Relaxed structures from a DFT study of Mg on Ga's site next to N on O's site in Ga2O3 (C2/m); on the O site with 3 Ga at a mean 1.91 Å and the Ga site with 6 O at a mean 2.00 Å

They can include metastable forms, forms that only their symmetry keeps from distorting, and reference structures, such as a clean host or a free molecule. Many lattices were held, and may come from another functional. Learned potentials proposed many of the starting structures, and made any amorphous part.

A supercell with the defect (67 Ga, 1 Mg, 1 N and 101 O atoms, charge +3, net moment 1 μB), relaxed in HSE06:
170
Lattice="-3.3507 -4.5598 -11.2842 -1.3888 -12.1593 5.641 -10.8679 6.0797 -5.6454" pbc="T T T"
Ga -13.514 -1.518 -15.254
Ga -13.539 1.509 -15.264
O -13.053 -4.557 -13.491
O -13.053 -1.524 -13.49
O -13.057 1.511 -13.505
Ga -10.157 -3.035 -12.922
Ga -10.146 0.01 -12.944
O -9.188 -4.574 -12.598
O -9.172 -1.513 -12.623
Ga -13.432 -6.059 -12.325
Ga -13.374 -3.048 -12.336
Ga -13.364 0.004 -12.345
O -5.383 -4.535 -11.719
O -11.487 -0.003 -11.654
O -11.527 -6.063 -11.635
O -11.503 -3.047 -11.63
O -7.4 -6.126 -10.987
O -13.608 -7.599 -10.925
O -13.587 -4.558 -10.93
O -7.443 -3.07 -10.911
O -13.573 -1.52 -10.942
Ga -5.496 -5.957 -10.432
Ga -11.697 -10.629 -10.232
Ga -11.774 -7.595 -10.232
Ga -11.717 -4.554 -10.228
Ga -5.57 -3.026 -10.229
Ga -11.669 -1.533 -10.242
Ga -11.677 1.516 -10.247
Ga -8.808 -9.046 -9.958
O -9.857 -7.589 -10.008
Ga -8.865 -6.077 -9.899
O -3.695 -6.104 -9.869
O -9.764 -1.553 -9.869
O -9.766 1.502 -9.912
O -9.712 -10.571 -9.792
O -9.769 -4.554 -9.82
Ga -8.743 -3.043 -9.566
Ga -8.826 -0.024 -9.549
O -11.989 -12.133 -9.07
O -12.056 -9.128 -9.091
O -12.053 -6.067 -9.087
O -5.932 -4.609 -9.128
O -12.033 -3.044 -9.073
O -12.006 -0.012 -9.097
O -11.99 3.042 -9.082
O -5.911 -1.552 -9.036
O -6.211 -7.815 -8.815
N -7.535 -7.891 -8.64
O -8.023 -6.714 -8.222
O -8.33 -12.143 -7.781
O -8.314 -3.047 -7.78
O -8.314 0.024 -7.805
Ga -5.464 -13.671 -7.302
Ga -5.47 -10.645 -7.348
Ga -11.579 -9.111 -7.324
Ga -11.569 -6.103 -7.325
Ga -5.472 -4.573 -7.348
Ga -11.554 -3.059 -7.309
Ga -5.434 -1.538 -7.265
Ga -11.525 -0.024 -7.339
Ga -11.533 3.037 -7.312
O -10.564 -7.614 -7.137
O -4.438 -6.073 -7.053
O -4.477 -12.147 -7.036
O -10.525 -10.609 -7.038
O -4.427 -9.153 -7.036
Ga -5.34 -7.615 -6.987
O -10.524 -4.592 -7.05
O -4.465 -3.076 -7.024
O -10.557 -1.542 -7.003
O -10.58 1.511 -6.983
O -10.585 4.568 -6.993
Ga -8.663 -13.726 -6.682
Ga -2.54 -3.051 -6.705
Ga -8.656 -1.464 -6.652
Ga -8.66 1.548 -6.65
Ga -8.743 -10.823 -6.428
Mg -8.796 -7.542 -6.374
Ga -8.739 -4.362 -6.435
O -6.837 -10.568 -6.077
O -6.822 -4.6 -6.057
O -6.791 -13.676 -5.983
O -12.894 -9.129 -6.013
O -12.896 -6.081 -6.029
O -6.777 -1.514 -5.971
O -6.767 1.542 -5.982
O -6.802 -7.607 -5.922
O -8.857 -9.216 -5.278
O -8.856 -5.934 -5.251
O -2.686 -4.568 -5.303
O -2.69 -1.53 -5.305
O -8.83 3.055 -5.257
O -8.836 -12.233 -5.175
O -8.843 -2.944 -5.182
O -8.834 0.035 -5.249
Ga -6.948 -9.121 -4.563
Ga -13.054 -7.608 -4.63
Ga -6.942 -6.064 -4.566
Ga -6.931 0.039 -4.568
Ga -6.917 3.063 -4.574
Ga -6.933 -12.204 -4.519
Ga -6.91 -2.979 -4.547
O -5.06 -15.221 -4.275
O -5.044 -12.166 -4.289
O -5.033 -9.114 -4.3
O -11.115 -7.59 -4.324
O -5.026 -6.094 -4.295
O -11.172 -4.518 -4.284
O -5.016 -3.03 -4.284
O -11.198 -1.481 -4.256
O -5.02 0.018 -4.257
O -11.206 1.542 -4.222
Ga -4.076 -13.697 -3.98
Ga -4.058 -10.642 -3.988
Ga -4.024 -7.611 -3.981
Ga -4.039 -4.564 -4.038
Ga -4.025 -1.503 -4.024
Ga -10.179 0.018 -3.967
Ga -10.192 -9.134 -3.949
Ga -10.209 -6.037 -3.949
Ga -10.229 -2.993 -3.916
O -7.257 -4.527 -3.452
O -7.267 -10.651 -3.436
O -7.33 -7.586 -3.417
O -7.27 -1.481 -3.416
O -7.253 1.548 -3.41
O -3.55 -4.572 -2.273
O -3.596 -13.695 -2.219
O -3.603 -10.647 -2.219
O -9.725 -9.106 -2.185
O -3.584 -7.624 -2.217
O -9.732 -6.064 -2.193
O -9.71 -3.022 -2.176
O -3.551 -1.52 -2.248
O -3.582 1.524 -2.226
Ga -6.854 -4.55 -1.676
Ga -6.851 -1.516 -1.652
Ga -6.824 -10.645 -1.648
Ga -6.835 -7.594 -1.648
O -5.843 -12.171 -1.371
O -5.847 -9.115 -1.384
O -5.849 -6.061 -1.352
O -11.974 -4.539 -1.388
O -5.835 -3.038 -1.373
Ga -3.901 -3.05 -1.169
Ga -3.924 -12.169 -1.07
Ga -3.94 -9.14 -1.054
Ga -3.923 -6.107 -1.129
Ga -3.926 0.009 -1.124
Ga -10.054 -7.583 -1.029
Ga -10.075 -4.552 -1.035
O -2.032 -9.131 -0.373
O -2.021 -6.114 -0.419
O -8.175 -4.573 -0.362
O -8.158 -7.571 -0.337
O -2.006 -3.041 -0.3
O -4.029 -4.564 0.225
O -4.092 -10.64 0.345
O -4.096 -7.589 0.353
O -10.246 -6.087 0.367
Ga -2.147 -4.69 0.894
Ga -2.214 -10.639 1.026
Ga -2.229 -7.635 1.035
O -6.392 -9.07 1.39
Ga -5.43 -10.611 1.635
Ga -5.382 -7.569 1.709
O -2.519 -12.168 2.169
O -2.579 -9.125 2.207
O -2.617 -6.067 2.163
Ga -2.052 -12.144 3.926
